DFT results

Calculations on a Zn atom (bonded to 4 O; 3.44 Å from the defect) at interstitial H (charge -1; as H on metal; nearest metals Zn at 1.7 Å, Ga at 1.7 Å, Ga at 2.8 Å, Ga at 3.0 Å and Ga at 3.4 Å) in amorphous Ga-Zn oxide (Ga:Zn = 2:1) with DFT (r2SCAN) (remark: not checked against measurements; a learned potential made the glass; usually not the lowest form at this charge; without the cell's charged background, about 0.2 eV higher per unit of positive charge; with the core hole its sign may differ) yield a Zn 1s binding energy shift without final-state effects, relative to the Zn average in the defect-free film of 0.44 eV and a Zn 1s BE shift (initial state only, same atom, defective minus pristine) of -0.27 eV.
With DFT (r2SCAN), we obtain for a Zn atom (bonded to 4 O; 2.86 Å from the defect) at an O vacancy with one H 4.2 Å away (charge -1; as H on metal; the missing O was bonded to 4 Zn; the metals nearest to the vacant site are Zn at 1.5 Å, Zn at 1.7 Å, In at 2.1 Å, Zn at 2.7 Å and Zn at 3.3 Å) in a-InGaZnO (In:Ga:Zn = 1:1:4) (remark: not checked against measurements; a learned potential made the glass; it may ionize in a larger cell; metals trap two of the electrons, and in HSE06 such forms are almost never as stable as charge +1; without the cell's charged background, about 0.2 eV higher per unit of positive charge; with the core hole its sign may differ) a Zn 1s binding energy shift without final-state effects, relative to the Zn average in the defect-free film of -0.09 eV and a Zn 1s BE shift (initial state only, same atom, defective minus pristine) of -0.02 eV.